Simulation summary

Crystal  Symmetry  Case  Method  Remark  Result
NiCuAl intermetallic  No. 44  (100) surface plane, 4.1 Å film  DFT (LDA)  -  near-Fermi-level density of states (DOS, window half-width ≈ 0.2 eV) 0.870 states/eV per atom
SnPb3S4  Pm-3m  -  DFT-HSE06  doubtful: it includes the strain energy of another functional's geometry  formation energy referenced to the Fm-3m phases of PbS and SnS 2.367 meV atom⁻¹
titanium sulfide (TiS3)  No. 11  atomically thin sheet, 2 layers  PET-OMAD-S+D3(BJ) (machine-learned potential)  -  cleavage energy Ecl 0.7 J/m²
ZrPtSe2Te2  No. 6  atomically thin sheet, 2 layers  DFT-PBE  -  near-Fermi-level density of states (DOS, window half-width ≈ 0.2 eV) 0.161 states/eV per atom
orthorhombic CaH2  -  (010) surface plane, 5.3 Å film  HSE06@PBE  -  conduction band minimum below the vacuum level 0.9 eV
Fe2CoNi  P4/mmm  -  MACE-MPA-0 (machine-learned potential)  -  mean atomic volume 12 Å³/atom
BaCu2PAs  No. 107  (100) surface plane, 8.2 Å film  DFT-r2SCAN  -  work function 4.2 eV
ordered W0.5Mo0.5Te2  No. 51  atomically thin sheet, 2 layers  vdW-DF  -  cleavage energy Ecl 0.3 J/m²
2H-Si0.5Ge0.5  -  neutral Si_i, 48-atom cell  DFT-PBE  -  largest displacement magnitude among host-lattice atoms 2.531 Å
tin telluride (SnTe2)  No. 141  neutral Cu_i, 24-atom cell, Sn-rich  DFT-PBEsol  -  E_form -0.2 eV
TiMoTe2Se2  -  sheet  DFT (LDA)  doubtful: it includes the strain energy of another functional's geometry  ΔHf -0.5 eV/atom
strontium hafnium antimonide (SrHfSb2)  No. 166  neutral V_Sb, 28-atom cell, from the pure elements  DFT-PBEsol  -  E_form 2.9 eV
VFe2Sn intermetallic  No. 225  neutral Vac_V, 32-atom cell, from the pure elements  SevenNet-l3i5 (machine-learned potential)  not the ground state  E_form 1.3 eV
potassium iron arsenide (KFe2As2)  No. 139  (101) surface plane, 7.1 Å film  DFT-PBEsol  -  work function 4.0 eV
Ti2NbN3  I4/mmm  Bi substituting for Nb, 1 in 5  DFT-PBEsol  -  ΔE_sub 7.5 eV
lead cadmium telluride (Pb3CdTe4)  No. 166  (11-20) surface plane, 6.7 Å film  MACE-MPA-0 (machine-learned potential)  -  E_surf 0.3 J/m²